First-principles data

* PbHSeBr (space group P63mc): r2SCAN E_form -0.6 eV/atom
* CoPt4 (space group I4/mmm), +0.8% isotropic strain within the (001) plane: PBEsol ε⊥ (normal to the (001) plane) -0.980 %
* CuIn3Sb2S2 (space group P-4m2): PET-OMAD-S (machine-learned potential) Voigt–Reuss–Hill shear modulus 19.39 GPa, Young's modulus (Voigt–Reuss–Hill average) 51.82 GPa, elastic stiffness constant C11 91.08 GPa, elastic stiffness constant C12 32.93 GPa, elastic stiffness constant C13 43.43 GPa, elastic stiffness constant C33 59.53 GPa
* Sn2C7Si (space group Cm): N12 D(E) averaged from about 0.2 eV below to about 0.2 eV above EF 0.030 states/eV per atom
* SrInAlS4 (space group P4/nbm): PBEsol (remark: without LO-TO splitting) top zone-centre optical mode 452 cm^-1
* layered perovskite Sr2MoO4 (space group I4/mmm), uniaxially strained by -1% along [001]: r2SCAN D(E) averaged from about 0.2 eV below to about 0.2 eV above EF 0.359 states/eV per atom, strain energy per atom 1.059 meV/atom, stress along the uniaxial loading direction (positive for tension) -2.119 GPa
* ordered Co2Si0.5Ge0.5 (space group Pmn21): r2SCAN+rVV10 E_form -0.2 eV/atom
* CS2 (space group P63/mmc), at 1.5 GPa: r2SCAN+D3(BJ) mass per unit volume 3.170 g cm⁻³, ⟨dNN⟩ 2.126 Å, shortest C–X distance (X any atom) 2.126 Å; vs lab value: CS2 (phase not stated) at ambient pressure: density 1.5539 g/cm³ (157.5 K)
* AgCuAlInSe4 (space group I-4): r2SCAN Debye temperature from elastic constants 226.6 K
* Ta3Nb4 (space group R3m), same cell size and shape as Ta3Mo4: LDA D(E) averaged from about 0.2 eV below to about 0.2 eV above EF 1.331 states/eV per atom
* AgCu2In5 (space group Cm), -1.6% isotropic strain within the (001) plane: HSE12 (remark: doubtful: the k-mesh, or the interpolation on it, may be too coarse) D(E) averaged from about 0.2 eV below to about 0.2 eV above EF 0.268 states/eV per atom
* MnNi2P (space group P4/mmm): r2SCAN cell volume per atom 11 Å3/atom